Simulation summary

formula  space group  case  functional  remark  result
GeSb (germanium antimonide)  Fm-3m, no. 225  keeping the AuSb lattice  r2SCAN meta-GGA  -  mean NN distance 2.850 Å; average Ge-site bond length (6 nearest neighbors) 2.850 Å
intermetallic Ag₄Zn₂InGa  Cmmm, no. 65  ε = +1.5% along [001], all other strain components zero  r2SCAN meta-GGA  -  mean NN distance 2.866 Å; shortest Zn–neighbor distance in the first coordination shell 2.855 Å; first-shell Zn bond distance (max.) 3.003 Å
MgZnSSe  P-4m2, no. 115  +3% equibiaxial strain in (001), other strain components zero  r2SCAN meta-GGA  -  mean NN distance 2.474 Å; shortest Se–neighbor distance in the first coordination shell 2.502 Å; first-shell Se bond distance (max.) 2.595 Å
BaSrBiVO₆  R3, no. 146  keeping the BaSrBiSbO₆ lattice  HSE06 hybrid DFT  -  mean NN distance 2.063 Å; average V-site bond length (6 nearest neighbors) 1.949 Å
hafnium germanide (Hf₂Ge)  I4/mcm, no. 140  applied [001]–[110] shear of +4.5%  r2SCAN meta-GGA  -  mean NN distance 2.743 Å; shortest Hf–neighbor distance in the first coordination shell 2.780 Å; first-shell Hf bond distance (max.) 3.535 Å
In3Ga2P4Sb  Cm  +1.5% shear strain between [100] and [010]  HSE06 hybrid DFT  -  mean NN distance 2.451 Å; shortest Sb–neighbor distance in the first coordination shell 2.611 Å; first-shell Sb bond distance (max.) 2.800 Å
Bi₂O₂Se (bismuth oxyselenide)  I4/mmm, no. 139  applied [100]–[001] shear of +2.4%  r2SCAN meta-GGA  -  mean NN distance 2.489 Å; shortest O–neighbor distance in the first coordination shell 2.301 Å; first-shell O bond distance (max.) 2.342 Å
ZrPt₂S₅Se  P3m1, no. 156  keeping the TiPt₂S₅Se lattice  r2SCAN+D3(BJ)  -  mean NN distance 2.440 Å; average Zr-site bond length (6 nearest neighbors) 2.584 Å
cadmium boride (Cd₂B)  P-3m1, no. 164  keeping the Mg₂B lattice  DFT (PBEsol)  -  mean NN distance 2.488 Å; Cd-site bond distance averaged over the first neighbor shell 2.933 Å
In2B2PSbAs2  Pm  -  r2SCAN meta-GGA  doubtful: the k-mesh, or the interpolation on it, may be too coarse  mean NN distance 2.232 Å; unit cell dimension a 6.049 Å; lattice constant b 3.934 Å; unit cell dimension c 6.998 Å; average B-site bond length (4 nearest neighbors) 2.178 Å
intermetallic TiIn₆  Fm-3m, no. 225  keeping the ZrIn₆ lattice  r2SCAN meta-GGA  -  mean NN distance 3.149 Å; average Ti-site bond length (12 nearest neighbors) 3.149 Å
intermetallic FeIr₃  P4/mmm, no. 123  +2.25% equibiaxial strain in (001), other strain components zero  DFT (PBEsol)  -  mean NN distance 2.693 Å; shortest Ir–neighbor distance in the first coordination shell 2.693 Å; first-shell Ir bond distance (max.) 2.723 Å
Heusler NbCo2Al  Fm-3m  +4.5% shear strain between [001] and [110]  r2SCAN meta-GGA  -  mean NN distance 2.512 Å; shortest Al–neighbor distance in the first coordination shell 2.508 Å; first-shell Al bond distance (max.) 2.632 Å
PbVO₂H  P4/mmm, no. 123  keeping the BaVO₂H lattice  r2SCAN meta-GGA  -  mean NN distance 2.139 Å; average Pb-site bond length (12 nearest neighbors) 2.806 Å
GaGe₂Bi  I-42d, no. 122  keeping the GaGe₂Sb lattice  r2SCAN meta-GGA  -  mean NN distance 2.503 Å; average Bi-site bond length (4 nearest neighbors) 2.718 Å
V2ZnCu  P4mm  on the lattice of V2AuCu  r2SCAN meta-GGA  -  mean NN distance 2.552 Å; average Zn-site bond length (14 nearest neighbors) 2.817 Å
Y₂InSbO₇  Ama2, no. 40  keeping the Y₂InBiO₇ lattice  r2SCAN meta-GGA  -  mean NN distance 2.078 Å; average Sb-site bond length (6 nearest neighbors) 1.992 Å
Co₄GeSi  P4/mmm, no. 123  keeping the Pt₄GeSi lattice  DFT (PBEsol)  -  mean NN distance 2.439 Å; average Co-site bond length (4 nearest neighbors) 2.501 Å
Ga₂PN  P4/mmm, no. 123  +2.4% equibiaxial strain in (001), other strain components zero  r2SCAN meta-GGA  -  mean NN distance 2.364 Å; shortest P–neighbor distance in the first coordination shell 2.364 Å; first-shell P bond distance (max.) 2.430 Å
lanthanum osmium hydride (LaOsH₆)  R-3m, no. 166  keeping the ThOsH₆ lattice  r2SCAN meta-GGA  -  mean NN distance 1.790 Å; average La-site bond length (12 nearest neighbors) 2.515 Å
intermetallic AuCu₃  Pmm2, no. 25  keeping the AuAg₃ lattice  DFT (PBEsol)  -  mean NN distance 2.733 Å; average Cu-site bond length (12 nearest neighbors) 2.865 Å
gallium aluminum nitride (GaAl₂N₃)  P4/nmm, no. 129  +2.4% equibiaxial strain in (110), other strain components zero  r2SCAN meta-GGA  -  mean NN distance 2.038 Å; shortest Al–neighbor distance in the first coordination shell 2.028 Å; first-shell Al bond distance (max.) 2.119 Å
SnGe₆Si  I-4, no. 82  +3% equibiaxial strain in (001), other strain components zero  r2SCAN meta-GGA  -  mean NN distance 2.510 Å; shortest Ge–neighbor distance in the first coordination shell 2.477 Å; first-shell Ge bond distance (max.) 2.659 Å
molybdenum tantalum niobium carbide (Mo₂TaNbC₄)  Pmm2, no. 25  keeping the Ti₂TaNbC₄ lattice  DFT (PBEsol)  -  mean NN distance 2.177 Å; average Mo-site bond length (6 nearest neighbors) 2.181 Å